Q: What does harmonic transition-state theory on optB88-vdW//rev-vdW-DF2 give for the reaction Ru(tmm)(CO)3* → Ru(CH2C(CH)CH2)(CO)3* + H* on Ru(0001) precovered with 10.1 H per nm² (1.59 nm² cell, tmm: trimethylenemethane) (remark: the same calculation in rev-vdW-DF2 missed its lab check on clean surfaces' barriers; an adsorbed state may be short-lived; the search may have missed a lower arrangement of the layer; may be too fast, as any rise to the separated fragments isn't counted)?
A: The log10(kf/s⁻¹) at 200 °C is 11.5, the log10(kf/s⁻¹) at 300 °C is 11.8 and the log10(kf/s⁻¹) at 400 °C is 12.1.